Calculated properties

We ran r2SCAN on an ordered Ga$_{0.875}$Al$_{0.125}$As(110) slab (F$\bar{4}$3m, no. 216) (outermost layer Ga$_3$AlAs$_4$, subsurface Ga$_4$As$_4$, from the bulk band edges) and found that its ionisation energy is 5.17 eV.